Formula & Case & Method & Remark & Result \\
\hline
surface reaction MoOF$_{4}$_ads → MoOF$_{3}$_ads + F_ads on Mo(110) with 10.7 × 10¹⁴ cm⁻² of preadsorbed F & periodic surface cell of 1.12 square nanometres & harmonic transition-state theory on optB88-vdW//rev-vdW-DF2 & the same calculation in rev-vdW-DF2 missed its lab check on clean surfaces' barriers; the layer has a lower arrangement that the search missed; the layer rearranges into a higher form than its reference, and a lower one may exist; may be too fast, as any rise to the separated fragments isn't counted & log10 of the reactive sticking coefficient at 300 °C, neglecting site blocking by the layer 0.0 \\
the reaction SiH2I2* → SiHI2* + H* on Si-terminated tetragonal WSi2(112) precovered with 14.5 Si per nm² & 1.24 nm² cell & harmonic transition-state theory on r2SCAN+rVV10//rev-vdW-DF2 & the same calculation in rev-vdW-DF2 missed its lab check on clean surfaces' barriers; the surface itself rearranges; the layer rearranges into a lower form than its reference; the search may have missed a lower arrangement of the layer & log10 of the probability of reaction per surface impingement from the gas at 300 °C -0.4 \\
the reaction Ir(CH2CHCH2)3* → Ir(CH2CHCH2)2(CH2CCH2)* + H* on Ir(111) precovered with 5.0 O per nm² & 1.61 nm² cell & harmonic transition-state theory on optB88-vdW//rev-vdW-DF2 & the same calculation in rev-vdW-DF2 missed its lab check on clean surfaces' barriers; any barrier to entering the layer is left out; may be too fast, as any rise to the separated fragments isn't counted & log10 of the reactive sticking coefficient at 300 °C, neglecting site blocking by the layer 0.0 \\
the reaction Si2H6* → SiH3SiH2* + H* on Ru(10-15) precovered with 8.9 O per nm² & 1.35 nm² cell & harmonic transition-state theory on optB88-vdW//rev-vdW-DF2 & the same calculation in rev-vdW-DF2 missed its lab check on clean surfaces' barriers; the search may have missed a lower arrangement of the layer; the barrier may be too low, as DFT didn't follow the whole path & log10 of the reactive sticking coefficient at 300 °C, neglecting site blocking by the layer 0.0 \\
reaction Rh(acac)(cod)* → Rh(acac)* + cod* on Rh(211) precovered with 5.6 Al per nm² & 1.78 nm² cell, acac: acetylacetonate, cod: 1,5-cyclooctadiene & harmonic transition-state theory on r2SCAN+rVV10//rev-vdW-DF2 & the same calculation in rev-vdW-DF2 missed its lab check on clean surfaces' barriers; the slab's lower magnetic state isn't used; may be too fast, as any rise to the separated fragments isn't counted & log10 of the probability of reaction per surface impingement from the gas at 300 °C 0.0 \\
O transfer to the surface (MoO$_{2}$Br$_{2}$* → MoOBr$_{2}$* + O*) on the Si-terminated (112) slab of tetragonal MoSi$_{2}$ with a preadsorbed Mo layer of 19.4 atoms nm⁻² & periodic surface cell of 1.24 square nanometres & harmonic transition-state theory on rev-vdW-DF2 & this method missed its lab check on clean surfaces' barriers; the barrier may be far too high, as the path may not begin at the reactant's lowest pose; may be too fast, as any rise to the separated fragments isn't counted & log10 of the probability of reaction per surface impingement from the gas at 300 °C 0.0 \\
reaction TiF4* → TiF3* + F* on Al-terminated γ-TiAl(110) precovered with 3.7 CH3CH(CH2)CH3 per nm² & periodic surface cell of 1.37 square nanometres & harmonic transition-state theory on optB88-vdW//rev-vdW-DF2 & the same calculation in rev-vdW-DF2 missed its lab check on clean surfaces' barriers; the surface itself rearranges; may include a further rebuilding of the surface; any barrier to entering the layer is left out; may be too fast, as any rise to the separated fragments isn't counted & log10 of the reactive sticking coefficient at 300 °C, neglecting site blocking by the layer 0.0 \\
the reaction Ti(N(CH3)2)3(Cp)* → Ti(N(CH3)2)2(Cp)* + N(CH3)2* on Si-terminated C54-TiSi2(111) precovered with 13.2 H per nm² & 1.82 nm² cell & harmonic transition-state theory on rev-vdW-DF2 & this method missed its lab check on clean surfaces' barriers; the surface itself rearranges; counts from the reactant's rearranged layer; the top may be too high, as its layer is in a higher form than the reactant's; the search may have missed a lower arrangement of the layer; may include a further rebuilding of the surface; may be too fast, as any rise to the separated fragments isn't counted & log10 of the reactive sticking coefficient at 300 °C, neglecting site blocking by the layer -10.4 \\
Si$_{3}$H$_{8}$* dissociation into SiH$_{3}$SiH$_{2}$SiH$_{2}$* and H* on Si-terminated NbSi$_{2}$(10$\bar{1}$2) with 5.2 preadsorbed I atoms per nm² & periodic surface cell of 1.53 square nanometres & harmonic transition-state theory on rev-vdW-DF2 & this method missed its lab check on clean surfaces' barriers; the surface itself rearranges; the layer rearranges into a higher form than its reference, and a lower one may exist; any barrier to entering the layer is left out; no saddle, as the path falls straight to the products & log10 of the reactive sticking coefficient at 300 °C, neglecting site blocking by the layer -1.4 \\
reaction Cu(hfac)(cod)* → Cu(cod)* + hfac* on Al-terminated θ-CuAl2(001) precovered with 1.6 CH3CH(CH2)CH3 per nm² & 1.83 nm² cell, cod: 1,5-cyclooctadiene, hfac: hexafluoroacetylacetonate & harmonic transition-state theory on RPBE//rev-vdW-DF2 & the layer has a lower arrangement that the search missed; the layer rearranges into a lower form than its reference; no saddle was found on the path; may be too fast, as any rise to the separated fragments isn't counted & log10 of the reactive sticking coefficient at 300 °C, neglecting site blocking by the layer -4.0 \\